Simulation summary

formula & case & theory & remark & result \\
\hline
first transition state in the aqueous cleavage of the Si-N bond of Si(CH3)(OH)2-NHSiH3 (a cluster model of SiCN) by acid hydrolysis with H3O⁺ & 3 further explicit waters, etchant at 1 mol/L, associative path; at this point: Si-O forms & ωB97M-V/SMD//B3LYP-D4 & - & Si-N WBO (bond to leaving group) 0.53; intrinsic atomic orbital partial charge on the central silicon atom 1.76 e; intrinsic atomic orbital (IAO) charge of the departing nitrogen -0.95 e; Wiberg index of the developing Si···O bond 0.18 \\
clean C54-TiSi$_2$(001) & reaction MoO2Cl2 → MoOCl* + O* + Cl* (in which further bonds part too), 1.57 nm² supercell & r²SCAN+rVV10 & not checked against measurements; other bonds change too; the slab has a lower form & reaction energy to the adsorbed products relative to the separated reactants (annealed surface) -6.13 eV \\
wurtzite Al$_{0.67}$Sc$_{0.33}$N with Si on 4.17% of the cation sites and C on 4.17% of the anion sites & σ = 0, single SQS configuration, Al$_{30}$Sc$_{16}$Si$_2$C$_2$N$_{46}$ & HSE06 & the same calculation in r2SCAN+rVV10 missed its lab check & thickness coupling coefficient kt² 19.3 % \\
the reaction Al(CH3)Cl2* → Al(CH3)Cl* + Cl* on Al/Rh-terminated RhAl(110) & - & harmonic transition-state theory on rev-vdW-DF2 & this method missed its lab check on barriers; no saddle was found on the path & log10 of the backward rate constant in site⁻¹ s⁻¹ at 300 °C and unit coverages 12.4; base-10 logarithm of the reactive sticking coefficient at 300 °C 0.0 \\
reaction MoO2(acac)2(g) + 1/2 N2O(g) → Mo(s) + 7/2 CH3CHO(g) + 3 CO(g) + 1/2 N2(g) & acac: acetylacetonate & rev-vdW-DF2 & this method missed its lab check, putting depositions too far uphill & reaction energy (electronic) 5.55 eV; free energy change of the reaction at 200 °C, 1 bar of each gas 0.68 eV; free energy change of the reaction at 300 °C, 1 bar of each gas -0.23 eV; free energy change of the reaction at 400 °C, 1 bar of each gas -1.13 eV \\
aqueous-phase scission of the Si-C linkage by F⁻ in the SiF$_3$-CH$_3$ cluster representing a low-κ organosilicate dielectric & plus 4 explicit H2O, etchant conc. 1 M, proceeding associatively & ωB97M-V/SMD//B3LYP-D4 & this method missed its lab check; no saddle was found, so a constrained structure stands in for it & electronic energy of the Si–F bond-forming first transition state with respect to the separated reactants -22.3 kJ/mol \\
non-crystalline In–Ga–Zn oxide with [In]:[Ga]:[Zn] = 2:1:1 & metal atom (of those within 4 Å) whose 1s level changes most at an O vacancy (charge +2) & LAK on r²SCAN geometries & such values missed their lab check; a learned potential made the glass; some sites aren't minima in HSE06; most sites include a lasting rearrangement of the glass & arithmetic mean of the unsigned ⁶⁷Zn quadrupole couplings C_Q (eQV_zz/h) at 9 such zinc sites 32.2 MHz; ⁶⁷Zn NMR quadrupolar coupling magnitude abs(C_Q), lowest of 9 Zn sites 17.9 MHz; max abs(C_Q) of ⁶⁷Zn over 9 sites where the atom is Zn 61.5 MHz; standard deviation (1σ) of the magnitude of the ⁶⁷Zn quadrupolar coupling constant C_Q over 9 Zn sites 15.6 MHz \\
surface reaction CH$_3$C_ads → CH$_2$C_ads + H_ads on NiAl(110), Al/Ni termination & - & RPBE//rev-vdW-DF2 & - & reaction barrier measured from the adsorbed reactant 1.00 eV \\
low-cristobalite SiO$_2$(101) with surface Si–CH$_3$ species at an areal density of 4.9 nm⁻² & N atom (in C4H12N2Sn, which has no bond to the surface; bonded to 2 C and Sn; one of 2 alike) of reacted Sn(NMe2)4 (split into C7H21N3Sn (with CH3 from the slab, with no bond to the surface) and C2H6N (on Si)), adsorbed at a surface density of 0.61 × 10¹⁴ per cm² & PBEsol ΔSCF on r²SCAN+rVV10 geometries & its lab check passed, but had no case like this; other products may be lower & N 1s binding energy (referenced to the vacuum level of the adsorbate-free surface, calibrated to one measured line) 402.17 eV \\
the reaction RuF5* + AlH2* → RuF4* + AlH2F* on Al-terminated RuAl(100) & - & RPBE//rev-vdW-DF2 & - & E$_{act}$ vs. separately adsorbed reactants 0.91 eV \\
Si(100)-(2×1), with one Cl on each dimer atom & etch step (*Ge)(*Si)SiCl2 + HCl(g) → (*Si)SiCl3 + *GeH (HCl breaking the Si-Ge back bond; once the site has reacted with 1 Cl2; Ge in place of one of the site's Si neighbours), 1.18 nm² cell & r²SCAN+rVV10 & not checked against measurements; includes the strain of a crowded layer & binding energy of the reactant on the surface before reaction (negative if bound) -0.11 eV; energy of the product relative to the separated reactants -0.95 eV \\
gallium–tantalum neutral-atom pair in isolation & lowest electronic state found, relative to the separated-atom limit & scalar-relativistic MP2 & not checked against measurements; lacks spin-orbit coupling, which matters here & V(r = 1.6 Å) 10.81 eV; V(r = 2 Å) 0.031 eV; V(r = 2.2 Å) -1.197 eV; V(r = 2.4 Å) -1.491 eV \\